According to r2SCAN+D3(BJ)-ATM, the V(N) (q = 0) defect (site 3 of 8) in InGa6AlN8 (space group P3m1) (48-atom cell, from the pure elements) has an E_f of 4.21 eV. At the HSE06 hybrid DFT level, a neutral Ru vacancy in LaRu2Ga3 (space group P6/mmm) (36-atom cell, from the pure elements) (remark: doubtful: it includes the strain energy of another functional's geometry) shows an E_f of 0.60 eV. According to r2SCAN meta-GGA, the V(Ta) (q = 0) defect (next to 12 Ta and 2 W) in Ta5W (space group Cmmm) (24-atom cell, Ta-rich) has an E_f of 3.67 eV. According to optPBE-vdW, a neutral Rh vacancy (11-fold site) in TaRh2 (space group P63/mmc) (36-atom cell, Rh-rich) (remark: doubtful: it includes the strain energy of another functional's geometry) has an E_f of 0.85 eV. According to r2SCAN meta-GGA, the Ag(i) (q = 0) defect in CsAg3Br6 (space group P1) (30-atom cell, from the pure elements) has an E_f of -0.80 eV. According to DFT (PBEsol), a neutral S vacancy in Pb2Sn2SSe3 (space group R-3m) (32-atom cell, from the pure elements) has an E_f of 2.14 eV. According to PET-OMat-S (machine-learned potential), the Zr(Fe) (q = 0) defect in ZrFe4Al8 (space group I4/mmm) (26-atom cell, from the pure elements) has an E_f of 2.33 eV. At the DFT-LDA level, the V(S) (q = 0) defect (site 5 of 6) in Cd2Zn5S6Te (space group R3m) (42-atom cell, from the pure elements) shows an E_f of 3.54 eV. According to HSE06 hybrid DFT, the V(Cu) (q = 0) defect (site 3 of 10) in AgCu19 (space group P-1) (40-atom cell, Ag-rich) (remark: doubtful: it includes the strain energy of another functional's geometry) has an E_f of 1.02 eV. At the MS-PBEl level, a neutral Y vacancy (next to 12 Ir, 1 Y and 3 Zr) in Y3ZrIr8 (space group Cm) (36-atom cell, from the pure elements) (remark: doubtful: it includes the strain energy of another functional's geometry) shows an E_f of 3.67 eV. According to SevenNet-l3i5 (machine-learned potential), the V(B) (q = 0) defect (site 3 of 4) in B3P2As (space group Pmm2) (24-atom cell, from the pure elements) has an E_f of 1.52 eV. According to DFT (PBEsol), the V(O) (q = 0) defect (site 4 of 5) in Fe9O10 (space group P-1) (38-atom cell, Fe-rich) (remark: not the ground state) has an E_f of 0.67 eV.